## BaLaPd2As2O2 [Pmma]
r2SCAN meta-GGA results
formation energy: -1.8 eV per atom

## Li2SrBr4 [P4_122]
r2SCAN meta-GGA results
magnetic moment: 0.0 μ_B/atom

## RbHf2TaN4 [P-6m2]
r2SCAN+rVV10 results
shear modulus μ: 110 GPa
Young's modulus E: 275 GPa

## Ba6Ag5 [Immm], (001) face
r2SCAN meta-GGA results
workfunction: 2.2 eV